Calculated properties

Σ11 (113)[1-10] symmetric tilt grain boundary of CaF2-structured CoSi2 with substitutional C on Si sites (segregant areal density 1.07 nm^-2) was studied in DFT (PBEsol) (remark: not checked against measurements), where its lowest segregation energy relative to the same kind of site in bulk CoSi2 (negative if bound) equals -1.26 eV.